Simulation summary

| Formula | Symmetry | System | Theory | Remark | Result | lab value |
|---|---|---|---|---|---|---|
| TaPt | P4/nmm | - | HSE12s | - | calculated energy band gap 0.00 eV | TaPt (phase not stated): band gap 0 eV (a metal, no gap) |
| Nb3S5 | P1 | Zr at the Nb position (Zr(Nb)) (site 3 of 6), 1 of 12 replaced | r²SCAN+SOC | doubtful: it includes the strain energy of another functional's geometry | substitution energy -0.79 eV | - |
| (11-20) SrCuGe surface | P6_3/mmc | d_slab = 4.1 Å | DFT-PBEsol | - | surface energy per unit area 1.00 J m-2 | - |
| alpha-EuB3O6 | - | neutral missing B atom (v(B)) (4-fold site), 40-atom supercell, referenced to the pure elements | DFT-PBEsol | - | defect formation enthalpy ΔHf 9.73 eV | - |
| Sc2InAl3N6 | P-3m1 | Si at the Al position (Si(Al)) (site 2 of 2), 1 of 12 replaced | DFT (r2SCAN) | - | length of lattice vector a 3.037 Å; lattice constant c 14.96 Å; ⟨d⟩ from the doped site to its 6 NNs 2.006 Å; relative variation of the volume per atom -0.615 % | - |
| beta-lutetium pyrosilicate | - | H at the O position (H(O)) (site 3 of 3), 1 of 28 replaced | DFT-PBEsol | - | total magnetization of the cell 1 μ_B; maximum local spin moment 0.096 μ_B | - |
| (010) MgCd2STe2 surface | Imm2 | d_slab = 6.6 Å | DFT (r2SCAN) | - | ionization energy 5.83 eV | - |
| (001) CsBeF3 surface | P2_12_12_1 | d_slab = 19.4 Å | hybrid DFT (HSE06) | doubtful: it includes the strain energy of another functional's geometry | surface energy per unit area 0.11 J m-2 | - |
| InGa3Al3N7 | R3m | neutral Ga-on-Al antisite (site 3 of 3), 42-atom cell | hybrid DFT (HSE06) | - | calculated largest spacing between adjacent energy levels near the Fermi level 2.268 eV; calculated occupied-unoccupied gap 2.268 eV | - |
| β-bismuth tantalate | - | C at the O position (C(O)) (site 8 of 8), 1 of 16 replaced | hybrid DFT (HSE06) | - | length of lattice vector a 5.710 Å; length of lattice vector b 7.769 Å; lattice constant c 7.779 Å; ⟨d⟩ from the doped site to its 3 NNs 2.355 Å; relative variation of the volume per atom 2.288 % | - |
| (101) Rb2ZrCl4Br2 surface | I4/m | d_slab = 17.9 Å | HSE12 | - | ionization energy 7.86 eV | - |
| (010) antipolar orthorhombic zirconia surface | - | d_slab = 5.0 Å | hybrid DFT (HSE06) | - | calculated energy band gap 5.19 eV | ZrO2 (phase not stated): band gap 5.8 eV (gate oxide) |